Computed values

With PBEsol on HSE06 geometries, we obtain for the Ag_Zn–H_i complex in wurtzite zinc oxide in P63mc, #186 (charge +1, spin 1/2, about Cs symmetry, nucleus: Zn with 4 O at 1.94 to 2.01 Å, 3.03 Å from the atom with the most spin, mean of 2 alike) (remark: sensitive to the k-mesh; the sign means little, as η is near 1) a quadrupole coupling constant of ⁶⁷Zn of 9.39 MHz.